Computed values

Crystal, Case, Functional, Remark, Transition-state energy relative to the separated reactants [eV], Barrier height measured from the adsorbed state [eV], "Inhibitor-induced shift in transition-state energy (inhibited minus uninhibited surface, each at its best site) [eV]"
clean Cu(111), "reaction Ru(tmm)(CO)3 → Ru(tmm)(CO)2* + CO* (Ru(tmm)(CO)3 = tricarbonyl(trimethylenemethane)ruthenium) at a full inhibitor layer of pivalic acid (bound by tBuCOOH → C5H9O2* + ½ H2; 3.4 per nm²), less one molecule per cell,, supercell area of 1.48 nm²", r²SCAN+rVV10, "not checked against measurements; an unconfirmed saddle; the inhibitors move aside, over an unknown barrier", -0.79, 0.37, -0.03